First-principles data

With WC, we obtain for InGaAlBSb4 in Pm (remark: doubtful: it includes the strain energy of another functional's geometry) an energy of mixing from InGaAl2Sb4 and InGaB2Sb4 in the Amm2 structure of 35.28 meV/atom.